Computed values

r2SCAN+SOC predicts that the (110) surface of Ir3PtGa4 in #123 (film 10.3 angstroms in thickness) has a density of states N(E) averaged over approximately EF ± 0.2 eV of 0.337 states/eV per atom.

HSE06 hybrid DFT gives the (10-10) surface of LaZrPd2Sb2 in P-3m1 (7.9 Å film) a density of states N(E) averaged over approximately EF ± 0.2 eV of 0.439 states/eV per atom.

r2SCAN meta-GGA predicts that a Pd atom occupying a Ni lattice site in ScNi2B in #153 (1 out of 18) has a calculated E_gap (HOMO-LUMO) of 0.000 eV.

r2SCAN meta-GGA gives an In atom occupying a Mg lattice site in Mg2YPd5 in #139 (1 out of 8) an a-axis length of 4.203 Å, a lattice parameter c of 15.01 Å, an average of the 12 shortest interatomic distances from the doping site of 2.824 Å and a per-atom volume change ΔV/V0 of 0.756 %.

mBEEF predicts that the (0001) surface of Rh7Pt2 in P-31m (19.8 Å film) (remark: doubtful: it includes the strain energy of another functional's geometry) has a specific surface energy of 2.20 J/m^2.

HSE06 hybrid DFT gives a Ca atom occupying a Ba lattice site (12-fold site) in BaHf2O5 in #12 (1 out of 6) a calculated maximum gap around the Fermi energy of 5.160 eV and a calculated E_gap (HOMO-LUMO) of 5.160 eV.

MACE-MPA-0+D3(BJ) (machine-learned potential) predicts that ordered BeSiAs0.5P1.5 in #5 has an atomic volume of 16.7 Å³ per atom.

DFT-LDA gives a neutral vacancy on the O sublattice (3-fold site) in Na2Li2IrO4 in #12 (supercell of 27 atoms) a net magnetic moment of the simulation cell (spin only) of 2.995 Bohr magnetons and a maximum spin magnetic moment on a single atom of 0.607 Bohr magnetons.

r2SCAN meta-GGA predicts that the (110) surface of chalcopyrite-ordered In0.5Ga0.5As (film 8.3 angstroms in thickness) has a CBM depth below vacuum of 3.81 eV.

DD-r2SCANH predicts that a Re atom occupying an In lattice site (site 1 of 2) in ε-InSe in #187 (doped with 25% rhenium) (remark: doubtful: the moment doesn't fit the electron count, so bands are partly filled on this k-mesh) has a calculated E_gap (HOMO-LUMO) of 0.000 eV, a net magnetic moment of the simulation cell (spin only) of 0.875 Bohr magnetons and a maximum spin magnetic moment on a single atom of 0.636 Bohr magnetons.

r2SCAN+rVV10 predicts that ordered In0.5Al0.5S in #62 has an a-axis length of 7.888 Å, a lattice parameter b of 3.705 Å and a lattice parameter c of 13.00 Å.

r2SCAN+SOC gives the (110) surface of RhPt2Al3 in P4/mmm (8.2 Å film) a density of states N(E) averaged over approximately EF ± 0.2 eV of 0.374 states/eV per atom.